First-principles data

formula; symmetry; case; method; enthalpy of formation [eV per atom]
ThSi2-type BaGe₂; I4₁/amd; -; DFT-PBEsol; -0.6
Ba1 Cu2 O2; I4₁/amd; -; DFT-PBEsol; -1.4
Mn1 Pt1 S1 Se3; -; atomically thin sheet; DFT-PBE; -0.4
Ba2 O6 Pb1 Zr1; I4/m; -; SevenNet-l3i5+D3(BJ) (machine-learned potential); -2.6